formula, space group, case, functional, remark, result
Co, P63/mmc, "cleavage fracture on a (0001) plane decorated with Y_Co substitutional defects, Y coverage 4.78 atoms nm⁻² or 1 per 4 primitive 1×1 cells, no net cell charge, cleavage through a 1.98 Å interlayer gap", GGA-PBEsol, -, decohesion energy without relaxation at a separation of 2.2 Å beyond the equilibrium interplanar spacing 3.992 J m⁻²; rigid separation energy in the large-separation limit 4.372 J m⁻²
CH3C(CH2)OH(ads) → CH3C(CH)OH(ads) + H(ads) on the Ir(211) surface, -, -, RPBE//rev-vdW-DF2, -, Ea from the adsorbed reactant 0.19 eV; ETS − E(gas-phase reactant) -0.82 eV
aqueous hydrolysis of the Si-N bond of Si(OH)3-N(SiH3)2 (Si3N4 cluster model) assisted by ethylenediamine (EDA), -, "3 extra explicit H2O, [etchant] = 1 M, associative pathway", ωB97M-V/SMD//B3LYP-D4, this method missed its lab check; ωB97M-V's Si-N barriers are far below those from measured etch rates, "gas-phase electronic term ΔE‡_gas of the Gibbs energy of activation at 25 °C -55.5 kJ/mol; ΔΔG‡_solv (continuum model, 25 °C) 48.1 kJ/mol; ZPE correction to the activation free energy at 25 °C 8.4 kJ/mol; thermal enthalpy correction to ΔG‡ (excluding ZPE) at 25 °C -5.2 kJ/mol; entropic contribution (−TΔS‡) to the Gibbs free energy of activation at 25 °C 67.8 kJ/mol"
gas-phase reaction InCpCl2 → InCpCl + Cl, -, -, a collision-limit estimate on r²SCAN-D4//PBE0-D3(BJ), not checked against measurements, log₁₀ of the upper-bound high-pressure-limit rate coefficient in s⁻¹ at 200 °C -21.6; log₁₀ of the upper-bound high-pressure-limit rate coefficient in s⁻¹ at 300 °C -14.8; log₁₀ of the upper-bound high-pressure-limit rate coefficient in s⁻¹ at 400 °C -10.1